Calculations on a nanosheet of InSe with 3 quadruple layers arranged as AbbA BccB CaaC (stacking notation starts at the bottom, capitals mark anions) with rev-vdW-DF2 (remark: not checked against measurements) yield a mean electrostatic potential at layer 2's atoms minus layer 1's (from the bottom) of 10.4 mV and a mean electrostatic potential at layer 3's atoms minus layer 2's (from the bottom) of -26.5 mV.
Calculations on a 3-layer stack of MoSi2N4 in AbBcBbA BcCaCcB CbBaBbC stacking (stacking notation starts at the bottom, capitals mark anions) with r2SCAN+rVV10 (remark: not checked against measurements) yield a mean electrostatic potential at layer 2's atoms minus layer 1's (from the bottom) of 133.3 mV, an electron transfer upward from layer 1 to layer 2 of -2.63 ×10¹² cm⁻², a mean electrostatic potential at layer 3's atoms minus layer 2's (from the bottom) of -2.1 mV and an electron transfer upward from layer 2 to layer 3 of 0.00 ×10¹² cm⁻².
With HSE06 on r2SCAN+rVV10 geometries, we obtain for a 5-layer stack of BN in Ab Bc Ab Bc Ab stacking (sites lettered from the bottom, anions in capitals) (remark: not checked against measurements) a mean electrostatic potential at layer 2's atoms minus layer 1's (from the bottom) of 129.8 mV, a mean electrostatic potential at layer 3's atoms minus layer 2's (from the bottom) of -110.0 mV, a mean electrostatic potential at layer 4's atoms minus layer 3's (from the bottom) of 110.0 mV and a mean electrostatic potential at layer 5's atoms minus layer 4's (from the bottom) of -129.8 mV.
With LDA, we obtain for a 4-layer stack of H-MoTe2 in AbA BaB AcA CaC stacking (stacking notation starts at the bottom, capitals mark anions) (remark: not checked against measurements) a mean electrostatic potential at layer 2's atoms minus layer 1's (from the bottom) of 10.5 mV, a mean electrostatic potential at layer 3's atoms minus layer 2's (from the bottom) of -64.0 mV and a mean electrostatic potential at layer 4's atoms minus layer 3's (from the bottom) of -15.5 mV.
With LDA, we obtain for a 5-layer stack of MoS2 in AbA BcB CaC AbA BaB stacking (stacking notation starts at the bottom, capitals mark anions) (remark: not checked against measurements) a mean electrostatic potential at layer 2's atoms minus layer 1's (from the bottom) of -68.4 mV, a mean electrostatic potential at layer 3's atoms minus layer 2's (from the bottom) of -83.0 mV, a mean electrostatic potential at layer 4's atoms minus layer 3's (from the bottom) of -83.3 mV and a mean electrostatic potential at layer 5's atoms minus layer 4's (from the bottom) of -15.4 mV.
With r2SCAN+rVV10, we obtain for a 4-layer-thick WS2 nanosheet with AbA-CaC-BcB-CbC stacking order (stacking notation starts at the bottom, capitals mark anions) (remark: not checked against measurements) a mean electrostatic potential at layer 2's atoms minus layer 1's (from the bottom) of 60.7 mV, an electron transfer upward from layer 1 to layer 2 of -1.71 ×10¹² cm⁻², a mean electrostatic potential at layer 3's atoms minus layer 2's (from the bottom) of 54.5 mV, an electron transfer upward from layer 2 to layer 3 of -1.68 ×10¹² cm⁻², a mean electrostatic potential at layer 4's atoms minus layer 3's (from the bottom) of -7.1 mV and an electron transfer upward from layer 3 to layer 4 of 0.10 ×10¹² cm⁻².
With optB86b-vdW, we obtain for a 3-layer stack of GaS in AbbA CaaC AccA stacking (stacking notation starts at the bottom, capitals mark anions) (remark: not checked against measurements) a mean electrostatic potential at layer 2's atoms minus layer 1's (from the bottom) of 22.7 mV and a mean electrostatic potential at layer 3's atoms minus layer 2's (from the bottom) of -6.5 mV.
With rev-vdW-DF2, we obtain for a 5-layer stack of WSe2 in AbA BcB CaC BcB CaC stacking (stacking notation starts at the bottom, capitals mark anions) (remark: not checked against measurements) a mean electrostatic potential at layer 2's atoms minus layer 1's (from the bottom) of -42.7 mV, a mean electrostatic potential at layer 3's atoms minus layer 2's (from the bottom) of -51.4 mV, a mean electrostatic potential at layer 4's atoms minus layer 3's (from the bottom) of 50.0 mV and a mean electrostatic potential at layer 5's atoms minus layer 4's (from the bottom) of -60.7 mV.